## Pb4Sn2Ta2O13 (space group Imm2)
HSE06 results
calculated minimum direct energy gap: 3.02 eV
bandgap calculated with spin–orbit coupling (SOC): 2.34 eV
calculated Eg^dir (with SOC): 2.89 eV

## In3ThI7 (space group Cm)
r²SCAN+rVV10 results
calculated minimum direct energy gap: 2.31 eV
bandgap calculated with spin–orbit coupling (SOC): 2.02 eV

## CaNbF6 (space group C2/m)
HSE06 results
calculated minimum direct energy gap: 2.36 eV

## CuZn2SbSe4 (space group I-42m)
HSE06 results
calculated minimum direct energy gap: 1.65 eV
bandgap calculated with spin–orbit coupling (SOC): 0.85 eV
calculated Eg^dir (with SOC): 1.50 eV

## K3SnSe3 (space group P21/c)
HSE06 results
calculated minimum direct energy gap: 2.59 eV
bandgap calculated with spin–orbit coupling (SOC): 2.55 eV
calculated Eg^dir (with SOC): 2.57 eV

## C22H24N2O8 (space group P-1)
r²SCAN+rVV10 results
calculated minimum direct energy gap: 2.05 eV

## Li2NpO3 (space group Cmmm)
HSE06 results
calculated minimum direct energy gap: 3.10 eV

## Yb2AsI (space group R-3m)
HSE06 results
calculated minimum direct energy gap: 1.21 eV
bandgap calculated with spin–orbit coupling (SOC): 0.57 eV
calculated Eg^dir (with SOC): 0.72 eV